1. EuPdGe3 (I4mm), (100) surface, 6.6 Å film: r2SCAN meta-GGA net magnetic moment 1.4 μB/atom
2. Ni3Cu (C2/m), (010) surface, 7.4 Å film: r2SCAN meta-GGA net magnetic moment 0.5 μB/atom